Simulation summary

Formula  Symmetry  System  Functional  Remark  Total magnetic moment per cell [Bohr magnetons]
tetragonal Pd₁₄CrTe  P4/mmm, No. 123  neutral vacancy on the Pd sublattice (site 3 of 5), calculated in a cell of 32 atoms  r²SCAN+rVV10  doubtful  4.867